Crystal, Space group, Theory, Result
trigonal La2Ni3PdGa2, P3m1, r2SCAN, bare plasma frequency ω_pl 4.47 eV; Fermi velocity v_F (rms) 4.68 ×10⁵ m/s; interconnect figure of merit ρλ 12.5 ×10⁻¹⁶ Ω m²; minimum plasma frequency 3.29 eV; largest principal plasma frequency 4.96 eV; ρλ product along the best axis 10.4 ×10⁻¹⁶ Ω m²
orthorhombic Ca2NiRhSn4, Amm2, r2SCAN, K_0 69 GPa
monoclinic C5H12BrNO, P2_1/m, r²SCAN+rVV10, main component V_zz of the EFG tensor at O -19.2 ×10²¹ V/m²; O quadrupolar asymmetry parameter η_Q 0.83; magnitude of the O quadrupole coupling constant 11.9 MHz; highest O NQR frequency 3.23 MHz; main component V_zz of the EFG tensor at N -2.65 ×10²¹ V/m²; N quadrupolar asymmetry parameter η_Q 0.00
hexagonal Ni3Pt, P6_3/mmc, r2SCAN, bare plasma frequency ω_pl 5.67 eV; Fermi velocity v_F (rms) 4.17 ×10⁵ m/s; interconnect figure of merit ρλ 8.69 ×10⁻¹⁶ Ω m²; minimum plasma frequency 5.66 eV; largest principal plasma frequency 5.67 eV; ρλ product along the best axis 8.62 ×10⁻¹⁶ Ω m²
cubic Sc3Rh4Ga8, Fm-3m, r2SCAN, formation energy -0.76 eV per atom
tetragonal Ba4CaTi5O15, P4/mmm, r2SCAN, first-neighbor distance r(Ti–O) 1.88 Å; first-neighbor distance r(Ca–O) 2.70 Å; first-neighbor distance r(Ba–O) 2.81 Å
Zr2PdZn, P4/mmm, r2SCAN, ε_2 at 3 eV excluding the intraband (Drude) term 10; ε_2 at 5 eV excluding the intraband (Drude) term 8.4
trigonal RbTlMoBr6, P-31c, r²SCAN+U+rVV10, average volume per atom 36.3 Å3/atom
tetragonal LaZnAl3, I4mm, r2SCAN, bare plasma frequency ω_pl 3.29 eV; Fermi velocity v_F (rms) 5.66 ×10⁵ m/s; interconnect figure of merit ρλ 27.1 ×10⁻¹⁶ Ω m²; minimum plasma frequency 3.05 eV; largest principal plasma frequency 3.41 eV; ρλ product along the best axis 25.9 ×10⁻¹⁶ Ω m²
Pd3Bi2Sb, Cmcm, r2SCAN, main component V_zz of the EFG tensor at Bi 9.48 ×10²¹ V/m²; Bi quadrupolar asymmetry parameter η_Q 0.40; magnitude of the Bi quadrupole coupling constant 96.7 MHz; highest Bi NQR frequency 15.9 MHz; main component V_zz of the EFG tensor at Sb -3.23 ×10²¹ V/m²; Sb quadrupolar asymmetry parameter η_Q 0.23
orthorhombic Y5Co5Al, Cmcm, r2SCAN, formation energy -0.18 eV per atom
triclinic C20H18Br4Cl2I2N2O2, P-1, HSE06, "calculated smallest direct band-gap energy E_g,dir 1.73 eV; calculated band gap in the presence of spin-orbit coupling 1.48 eV; calculated direct band gap with SOC 1.50 eV"